Crystal; Symmetry; Case; Method; Result; expt.
Mn3Cu3As2P; P-62m; -; r2SCAN; "density 6.78 g/cm³; energy above competing phases 51 meV/atom; cohesive energy 3.66 eV/atom; states at Fermi level 0.15 per eV per atom"; -
HfSnO3; R3m; -; r2SCAN; "density 7.97 g/cm³; cohesive energy 6.33 eV/atom"; -
monoclinic Hf5Sn2S12; C2/m; -; r²SCAN+rVV10; "density 5.64 g/cm³; energy above competing phases 20 meV/atom; cohesive energy 5.59 eV/atom"; -
monoclinic Cs3SrTlPb3; C2/m; -; r2SCAN; "density 5.66 g/cm³; energy above competing phases 25 meV/atom; cohesive energy 2.21 eV/atom"; -
Ag2TiCl6; R-3; -; r²SCAN+rVV10; "density 3.91 g/cm³; energy above competing phases 6 meV/atom; cohesive energy 3.45 eV/atom"; -
triclinic Lu4Ni3O9; P-1; -; r2SCAN; "density 9.21 g/cm³; energy above competing phases 119 meV/atom; cohesive energy 6.28 eV/atom"; -
calcite-type VBO3; R-3c; -; PBE; "density 4.01 g/cm³; energy above competing phases 28 meV/atom; cohesive energy 6.50 eV/atom; states at Fermi level 0.40 per eV per atom"; -
inverse perovskite Ba3PbN; -; NM calculation; PBE; "density 6.06 g/cm³; cohesive energy 3.27 eV/atom; states at Fermi level 1.57 per eV per atom"; -
orthorhombic SrMgMn3Te5; C222_1; -; r2SCAN; "density 5.50 g/cm³; cohesive energy 3.31 eV/atom"; -
monoclinic Gd5Mn2O12; C2/m; -; PBE; "density 7.16 g/cm³; energy above competing phases -12 meV/atom; cohesive energy 6.23 eV/atom; states at Fermi level 0.38 per eV per atom"; -
monoclinic barium calcium carbonate; P2_1/m; -; r2SCAN; "density 3.70 g/cm³; cohesive energy 6.08 eV/atom"; density = 3.66 g/cm³ (barytocalcite)
monoclinic YOsO4; P2/c; -; r2SCAN; "density 7.70 g/cm³; energy above competing phases -2 meV/atom; cohesive energy 6.21 eV/atom"; -
tetragonal BaLaScO4; P4/nmm; -; PBE; "density 5.66 g/cm³; energy above competing phases 8 meV/atom; cohesive energy 6.50 eV/atom"; -
tetragonal Mn2NiCuSb2; P-4m2; -; PBE; "density 7.28 g/cm³; energy above competing phases 60 meV/atom; cohesive energy 3.62 eV/atom; states at Fermi level 0.35 per eV per atom"; -
tetragonal Li5Mn2BiP2; I4/mmm; -; r2SCAN; "density 4.04 g/cm³; energy above competing phases 35 meV/atom; cohesive energy 3.02 eV/atom; states at Fermi level 0.11 per eV per atom"; -
hexagonal NaTe; P6_3/mmc; -; PBE; "density 3.82 g/cm³; energy above competing phases 26 meV/atom; cohesive energy 2.44 eV/atom"; -